DFT results

- marcasite-type NiAs₂, structure optimized with r2SCAN, axes chosen so that b > a > c: hybrid DFT (HSE06) ballistic conductance per unit area across the (111) plane 0.439 ×10¹⁵ S/m²
- Ta₃B₄ (Immm, No. 71), r2SCAN-relaxed structure, a < b < c: r2SCAN + spin-orbit coupling ballistic conductance per unit area across the (111) plane 0.682 ×10¹⁵ S/m²
- Y₄Rh₉Si₅ (R-3m, No. 166), geometry optimized at the r²SCAN level: DFT (PBEsol) ballistic conductance per unit area across the (0001) plane 0.531 ×10¹⁵ S/m², ballistic conductance per unit area across the (10-10) plane 0.285 ×10¹⁵ S/m², ballistic conductance per unit area across the (11-20) plane 0.285 ×10¹⁵ S/m², ballistic conductance per unit area across the (10-11) plane 0.290 ×10¹⁵ S/m²
- ZrRhP (Pnma, No. 62), r²SCAN geometry, b < a < c setting: DFT (PBEsol) ballistic conductance per unit area across the (111) plane 0.0573 ×10¹⁵ S/m²
- Ba₃Al₂Sn₂ (Immm, No. 71), r2SCAN-relaxed structure, a < b < c: hybrid DFT (HSE06) ballistic conductance per unit area across the (111) plane 0.178 ×10¹⁵ S/m²
- B27 TiSi: DFT (r2SCAN) (remark: not checked against measurements) ballistic conductance per unit area across the (001) plane 0.231 ×10¹⁵ S/m², ballistic conductance per unit area across the (100) plane 0.235 ×10¹⁵ S/m², ballistic conductance per unit area across the (010) plane 0.249 ×10¹⁵ S/m², ballistic conductance per unit area across the (110) plane 0.244 ×10¹⁵ S/m², ballistic conductance per unit area across the (101) plane 0.238 ×10¹⁵ S/m², ballistic conductance per unit area across the (011) plane 0.247 ×10¹⁵ S/m²
- La3PbC (Pm-3m), r2SCAN structure: DFT (PBEsol) ballistic conductance per unit area across the (001) plane 0.284 ×10¹⁵ S/m², ballistic conductance per unit area across the (110) plane 0.290 ×10¹⁵ S/m², ballistic conductance per unit area across the (111) plane 0.297 ×10¹⁵ S/m²
- lacunar spinel GaNb₄S₈, geometry optimized at the r²SCAN level: hybrid DFT (HSE06) ballistic conductance per unit area across the (001) plane 0.182 ×10¹⁵ S/m², ballistic conductance per unit area across the (110) plane 0.171 ×10¹⁵ S/m², ballistic conductance per unit area across the (111) plane 0.166 ×10¹⁵ S/m²
- SrCu₂Si₂ (I4/mmm, No. 139): RPBE (remark: not checked against measurements) ballistic conductance per unit area across the (001) plane 0.659 ×10¹⁵ S/m², ballistic conductance per unit area across the (100) plane 0.541 ×10¹⁵ S/m², ballistic conductance per unit area across the (110) plane 0.528 ×10¹⁵ S/m², ballistic conductance per unit area across the (101) plane 0.563 ×10¹⁵ S/m², ballistic conductance per unit area across the (111) plane 0.540 ×10¹⁵ S/m², direction-averaged specific Sharvin conductance 0.580 ×10¹⁵ S/m²
- ScPtZn (Cmcm, No. 63), r2SCAN-optimized geometry with lattice parameters a < c < b: DFT (PBEsol) ballistic conductance per unit area across the (111) plane 0.616 ×10¹⁵ S/m²
- LiPtIn2 (Fm-3m), r2SCAN structure: DFT (r2SCAN) ballistic conductance per unit area across the (001) plane 0.637 ×10¹⁵ S/m², ballistic conductance per unit area across the (110) plane 0.615 ×10¹⁵ S/m², ballistic conductance per unit area across the (111) plane 0.644 ×10¹⁵ S/m²
- half-Heusler CaAuBi, geometry optimized at the r²SCAN level: r2SCAN + spin-orbit coupling (remark: without dispersion, so weakly bound layers or chains may lie too far apart) ballistic conductance per unit area across the (001) plane 0.0814 ×10¹⁵ S/m², ballistic conductance per unit area across the (110) plane 0.0845 ×10¹⁵ S/m², ballistic conductance per unit area across the (111) plane 0.0835 ×10¹⁵ S/m²
- MgAg₂Cd (Fm-3m, No. 225): RPBE (remark: not checked against measurements) ballistic conductance per unit area across the (001) plane 0.773 ×10¹⁵ S/m², ballistic conductance per unit area across the (110) plane 0.755 ×10¹⁵ S/m², ballistic conductance per unit area across the (111) plane 0.793 ×10¹⁵ S/m², direction-averaged specific Sharvin conductance 0.772 ×10¹⁵ S/m²
- CaAg2 (Imma), r2SCAN structure, axes a < b < c: r2SCAN + spin-orbit coupling ballistic conductance per unit area across the (111) plane 0.525 ×10¹⁵ S/m²
- Ru₂Si (Pnma, No. 62): r2SCAN + spin-orbit coupling (remark: not checked against measurements) ballistic conductance per unit area across the (001) plane 0.488 ×10¹⁵ S/m², ballistic conductance per unit area across the (100) plane 0.471 ×10¹⁵ S/m², ballistic conductance per unit area across the (010) plane 0.732 ×10¹⁵ S/m², ballistic conductance per unit area across the (110) plane 0.637 ×10¹⁵ S/m², ballistic conductance per unit area across the (101) plane 0.505 ×10¹⁵ S/m², ballistic conductance per unit area across the (011) plane 0.670 ×10¹⁵ S/m²
- LiZrSe₂ (P-3m1, No. 164), geometry optimized at the r²SCAN level: LAK (remark: the lattice has imaginary phonons at 295 K in one or more functionals) ballistic conductance per unit area across the (0001) plane 0.179 ×10¹⁵ S/m², ballistic conductance per unit area across the (10-10) plane 0.521 ×10¹⁵ S/m², ballistic conductance per unit area across the (11-20) plane 0.520 ×10¹⁵ S/m², ballistic conductance per unit area across the (10-11) plane 0.468 ×10¹⁵ S/m²